Simulation summary

| Formula | Space group | Theory | Remark | Formation energy [eV per atom] | experimental value |
|---|---|---|---|---|---|
| InNi8CuSn2 | P3m1 | r2SCAN | - | 0.0 | - |
| La2Si2O7 (lanthanum pyrosilicate) | Fd-3m | MACE-MPA-0 (machine-learned potential) | - | -3.0 | - |
| TiTaNiGe5 | P4/mmm | HSE06 | - | 0.0 | - |
| C36H30Te6 | P-1 | PBEsol | doubtful: it includes the strain energy of another functional's geometry | 0.1 | - |
| Au2Mg | P63/mmc | SevenNet-l3i5 (machine-learned potential) | - | -0.5 | - |
| TiRu6Si5 | Cmmm | PET-OMat-S (machine-learned potential) | - | -0.7 | - |
| In8AlGaP6Sb4 | C2 | PBEsol | - | -0.1 | - |
| Mn2Co3Si | P6_3/mmc | rMS-RPBEl | - | -0.2 | - |
| In4GaSb5 | R-3m | PBEsol | - | 0.0 | - |
| Sb4Te3 | R-3m | PET-MAD-S 1.6 (machine-learned potential) | doubtful: it includes the strain energy of another functional's geometry | -0.1 | - |
| PbGe3Te4 | Pm | r2SCAN | - | -0.1 | - |
| YAuZn4 | F-43m | r2SCAN | - | -0.3 | - |
| As2Te3 | C2/m | PBEsol+D3(BJ) | doubtful: a label or description may not fit the structure that was computed | 0.0 | As2Te3 (monoclinic, C2/m): formation enthalpy -37.7 kJ/mol (298.15 K) |
| In3B2Sb5 | C2/m | PBEsol | - | 0.4 | - |
| Pd5AuSn4 | Immm | r2SCAN | - | -0.4 | - |
| La2Cu2Se5 | P4_2/m | r2SCAN | - | -1.3 | - |
| CaLi4P2 | R-3m | HSE06 | doubtful: it includes the strain energy of another functional's geometry | -0.9 | - |
| HfNbS3Te | P3m1 | rev-vdW-DF2 | - | -1.2 | - |
| WV4C5 | P3m1 | AM05 | doubtful: it includes the strain energy of another functional's geometry | 0.0 | - |
| Nb3MoC4 | R-3m | r2SCAN | - | -0.5 | - |
| Ga2PAs | P-3m1 | HSE06 | doubtful: it includes the strain energy of another functional's geometry | 0.0 | - |
| Mo2SnC | R3m | PBEsol | - | 0.0 | - |
| LaNiRuAl2 | P4/nmm | PBEsol | - | -0.5 | - |
| Hf2TaSe6 | C2/m | LDA | doubtful: it includes the strain energy of another functional's geometry | -1.1 | - |